Calculated properties

formula	space group	theory	result
magnesium nickel silicide (MgNiSi)	No. 139	r²SCAN	R at λ = 450 nm 42 %; R at λ = 550 nm 44 %; R at λ = 633 nm 50 %; R at λ = 650 nm 53 %
Zn3Sn intermetallic	No. 2	r²SCAN	heat of formation 0.08 eV atom⁻¹